DFT results

MACE-MPA-0 (machine-learned potential) run on Zn2SSe (P-4m2) finished: energy relative to the R3m order = -1.314 meV/atom